DFT results

Calculations on PdNiSi (P-62m, no. 189) ((11-20) plane strained biaxially by +2%) with PET-OMat-S (machine-learned potential) yield an energy relative to the unstrained cell of 6.690 meV/atom and a mean in-plane stress, positive in tension of 4.068 GPa.